Simulation summary

* Ba2Ca3 (Cmce): r²SCAN magnetic moment per atom 0.00 μ_B/atom
* CoMnAs6 (C2/m, No. 12): r²SCAN magnetic moment per atom 0.00 μ_B/atom
* Pt3FeMn (C2/c, No. 15): r²SCAN magnetic moment per atom 0.00 μ_B/atom
* Rh6RuCr3 (P21/m, No. 11): r²SCAN magnetic moment per atom 0.00 μ_B/atom
* NpLiCl5 (C2/c, No. 15): r2SCAN+rVV10 magnetic moment per atom 0.43 μ_B/atom
* Ga3Mn4Y2C3 (C2, No. 5): r²SCAN magnetic moment per atom 0.16 μ_B/atom
* Li2NiP2S6 (P312): r²SCAN magnetic moment per atom 0.00 μ_B/atom
* Ra2CrPuO6 (Fm-3m): r2SCAN+U magnetic moment per atom 0.00 μ_B/atom